Simulation summary

Compound & Theory & Remark & Result \\
\hline
TiCl4(ads) + AlCl3(ads) → AlCl4(ads) + TiCl3(ads) on Al-terminated γ-TiAl(110) & RPBE//rev-vdW-DF2 & this method puts whole depositions too far uphill; may include the slab's own magnetism & reaction energy at infinite separation of the adsorbed species 0.68 eV \\
gas-phase reaction SiH(NMe2)3 → Si(NMe2)2 + HNMe2 & PBE0-D3(BJ) & not checked against measurements & ΔrH(298 K) 198.4 kJ mol⁻¹; ΔS_rxn at 298 K and 1 bar 172 J/(mol K) \\